DFT results

Sc3YO6 in P2_1/m, V_Sc defect, at (0.45, 0.25, 0.33) on a 2e lattice site
functional: r2SCAN with HSE06 band edges
remark: further charges may be stable
(-/+) transition level above the valence band: 0.77 eV
(-/+) transition level below the conduction band: 3.50 eV
(3-/2-) triple acceptor level above the valence band: 1.34 eV
(3-/2-) triple acceptor level below the conduction band: 2.93 eV

Mg2C in Fm-3m, Sc on Mg's site, in the growth that favours it most
functional: r2SCAN with HSE06 band edges
formation energy for EF in the middle of the band gap: -0.14 eV

ZrCuGa2 in P4/mmm, (100) surface, ending in CuGa over ZrGa and, on the other side, ending in ZrGa over CuGa
functional: r2SCAN
γ_avg: 1.64 J m-2
average isotropic surface stress (positive = tensile): 1.6 N/m

PdLi2O2 in Immm, H_i defect, growth conditions most conducive to defect formation
functional: r2SCAN with HSE06 band edges
formation energy for EF in the middle of the band gap: 1.97 eV

InAl4Sb5 in Imm2, Sb on In's site, in the growth that favours it most
functional: r2SCAN+rVV10 with HSE06 band edges
formation energy for EF in the middle of the band gap: 1.42 eV

(01-12) Chevrel phase Mo6TmSe8 surface, Se termination above Se and Mo
functional: r2SCAN
surface energy γ: 0.58 J m-2

potassium tetrahydridoborate (KBH4) in P4_2/nmc, (001) slab, 2 H termination above KB
functional: r2SCAN
surface energy γ: 0.14 J m-2

monoclinic hafnium(IV) oxide, (La_Hf + Y_Hf) complex
functional: HSE06
remark: the host may rearrange around La_Hf–Y_Hf(+1); a lower state of La_Hf–Y_Hf(+1) may be missing; the host may rearrange around La_Hf(+2); the host may rearrange around Y_Hf(+1)
complex binding energy (positive means attraction) for Fermi level at the host's own trapped hole's level: 0.95 eV

(Lu0.9In0.1)2Si2O7 in C2/m, random alloy
functional: HSE06
bandgap calculated with spin–orbit coupling (SOC): 5.96 eV
calculated band gap bowing parameter: 3.61 eV
band gap bowing with SOC: 3.67 eV

(101) Sb4As2Se3 surface in C2/m, SbAs (out of Sb4As2Se3) termination above Sb3AsSe3 (out of Sb4As2Se3) and Sb4As2Se3
functional: r2SCAN+rVV10
change in distance of the outermost As atoms from the slab midplane on relaxation: -0.10 angstrom
change in distance of the outermost Sb atoms from the slab midplane on relaxation: -0.32 angstrom

(001) BiSbSe3 surface in Pnma, Se termination above Sb, from the bulk band edges
functional: HSE06
conduction band minimum below the vacuum level: 4.34 eV

monoclinic ZrO2 in P21/c, N on O's site next to a vacancy of O
functional: r2SCAN
remark: N_O–v_O(+6) may not be converged
metastable (5+/6+) transition level above the valence band: 0.55 eV

iron(III) titanate (Fe2TiO5) in C2/c, (001) slab, O termination above Ti, from the bulk band edges
functional: r2SCAN+U
IP: 7.03 eV

lithium aluminium chloride (LiAlCl4) in P2_1/c, (001) slab, 2 Cl termination above Li
functional: r2SCAN
change in distance of the outermost Cl atoms from the slab midplane on relaxation: 0.05 angstrom

Cu0.492Ag0.508 in Fm-3m, random alloy
functional: r2SCAN
average Cu–Cu nearest-neighbor distance: 2.67 angstrom
average copper–silver nearest-neighbour (NN) separation: 2.74 angstrom
average Ag–Ag nearest-neighbor distance: 2.80 angstrom

GaMg2SbN4 in Pmn2_1, V_Mg defect
functional: r2SCAN with HSE06 band edges
remark: further charges may be stable
number of singly occupied orbitals in the +2 charge state: 0.00
number of singly occupied orbitals in the -1 charge state: 1
number of singly occupied orbitals in the -2 charge state: 0.00

θ-aluminum(III) oxide, (Mg_Al + H_i) complex
functional: HSE06
complex binding energy (positive means attraction) for EF at the VBM: 0.27 eV
complex binding energy (positive means attraction) for EF at midgap: 0.86 eV
complex binding energy (positive means attraction) for EF at the CBM: -0.41 eV
complex binding energy (positive means attraction) for neutral defects: 5.70 eV

antimony thiophosphate (SbPS4) in P-1, N_S defect, on the 2i (0.45, 0.08, 0.7) site
functional: HSE06
remark: further charges may be stable
(-/0) acceptor level above the valence band: 0.43 eV
(-/0) acceptor level below the conduction band: 2.32 eV

(110) thortveitite-type dimanganese diphosphate surface in C2/m, 2 O termination above Mn, from the bulk band edges
functional: r2SCAN+U
conduction band minimum below the vacuum level: 2.06 eV

(001) Ru2Ba3LiO9 surface in Cmcm, Li termination above BaO3, from the bulk band edges
functional: r2SCAN
conduction band minimum below the vacuum level: 3.79 eV

bixbyite diindium trioxide in Ia-3, (Zn_In + Zr_In) complex
functional: r2SCAN
remark: the host may rearrange around Zn_In(+1)
complex binding energy (positive means attraction) for Zn_In⁺ + Zr_In⁺ ⇌ (Zn_In-Zr_In)²⁺: -0.24 eV

Sc3Ru3As2P in P-62m, (11-21) surface, ending in 2 As over 2 Sc
functional: r2SCAN
electron work function: 4.16 eV

PtSnTe in P213, (110) surface, ending in half a plane of Te over Pt2SnTe
functional: r2SCAN
electron work function: 4.90 eV

Sr0.25Ba0.75Bi2Ta2O9 in I4/mmm, random alloy
functional: r2SCAN
remark: The cell didn't keep the structure that is given, since the atoms of one kind of site moved 0.51 Å together, so its values are those of a distorted form
volume per atom: 14.2 Å3/atom